We ran DFT-PBEsol on LaY2Se3 in Immm and found that its mean separation ⟨d⟩ between yttrium and its 6 closest neighbors is 2.873 Å.
When Sc3YAl2N6 in C2 is calculated with DFT-PBE, the mean separation ⟨d⟩ between yttrium and its 6 closest neighbors is 2.351 Å and the mean separation ⟨d⟩ between aluminum and its 6 closest neighbors is 2.202 Å.
When La2YSe3 in Immm is calculated with DFT-PBEsol, the mean separation ⟨d⟩ between yttrium and its 6 closest neighbors is 2.896 Å.
We ran DFT-PBE on YGa2Sc9N12 in C2/m and found that its mean separation ⟨d⟩ between yttrium and its 6 closest neighbors is 2.325 Å and its mean separation ⟨d⟩ between gallium and its 6 closest neighbors is 2.250 Å.